Calculated properties

formula & space group & system & theory & remark & ΔE$_f$ [eV/atom] \\
\hline
Ti2Fe3As2 & R3m & - & vdW-DF2 & doubtful: it includes the strain energy of another functional's geometry & -0.2 \\
orthorhombic HfZrCuAgSn$_4$ & Pmm2, orthorhombic & superlattice period 1 + 1 & optB88-vdW & doubtful: it includes the strain energy of another functional's geometry & -0.2 \\
orthorhombic WIrCo$_2$ & Amm2, orthorhombic & - & MACE-MPA-0 (machine-learned potential) & - & -0.2 \\
tetragonal Sc$_2$Ni$_8$ZnAu & P$\bar{4}$m2, tetragonal & superlattice period 2 + 2 & mBEEF & doubtful: it includes the strain energy of another functional's geometry & -0.4 \\
Ti2SnP & P63/mmc & - & DFT-LDA & doubtful: it includes the strain energy of another functional's geometry & -0.9 \\
tetragonal Hf$_2$Sn & I4/mcm, tetragonal & - & GGA-PBEsol & - & -0.4 \\
HfPtCo2Ni2 & Imm2 & 1 + 1 superlattice & GGA-PBEsol & - & -0.4 \\
orthorhombic GeSc$_2$S$_2$Te$_2$ & Imm2, orthorhombic & - & r²SCAN & - & -1.2 \\
monoclinic LaCuHgAu & C2/m, monoclinic & superlattice period 2 + 2 & r²SCAN & - & -0.4 \\
Sc4Hf2TlIn & P4/mmm & 3 + 3 superlattice & PET-OMat-S (machine-learned potential) & - & -0.2 \\
ZnSiAsP & P-4 & 2 + 2 superlattice & HSE & - & -0.3 \\
cubic Rb$_2$ZrI$_6$ & Fm$\bar{3}$m, cubic & - & PET-OMat-S (machine-learned potential) & - & -1.3 \\
monoclinic AgPtCu$_2$ & P2/c, monoclinic & superlattice period 2 + 2 & PET-OMat-S (machine-learned potential) & - & 0.0 \\
tetragonal SmCoGe & P4/nmm, tetragonal & - & GGA-PBEsol & - & -0.6 \\
orthorhombic YSn & Cmcm, orthorhombic & - & r2SCAN-L & doubtful: it includes the strain energy of another functional's geometry & -0.8 \\
orthorhombic ordered IrRh$_2$Al$_{1.5}$Ga$_{1.5}$ & Pmmm, orthorhombic & superlattice period 1 + 1 & GGA-PBEsol & - & -0.8 \\
trigonal discandium carbide & P$\bar{3}$m1, trigonal & - & HSE & doubtful: it includes the strain energy of another functional's geometry & -0.6 \\
orthorhombic TaTiW$_2$ & Pmma, orthorhombic & superlattice period 4 + 4 & r²SCAN & - & 0.0 \\
PdAl2 & Fm-3m & - & HSE & doubtful: it includes the strain energy of another functional's geometry & -0.7 \\
trigonal NaAgCdS$_2$ & P3m1, trigonal & - & r²SCAN & - & -0.8 \\
tetragonal Ti$_4$Fe$_3$Ir & P4/mmm, tetragonal & - & PET-OMat-S (machine-learned potential) & - & -0.5 \\
Zn2Cd2SSeTe2 & P-4 & 2 + 2 superlattice & GGA-PBEsol & - & -0.5 \\
triclinic ordered RhSn$_{0.5}$Si$_{0.5}$S & P$\bar{1}$, triclinic & superlattice period 4 + 4 & GGA-PBEsol & - & -0.6 \\
SrMg2CuIn & I4mm & - & MACE-MPA-0 (machine-learned potential) & - & -0.2 \\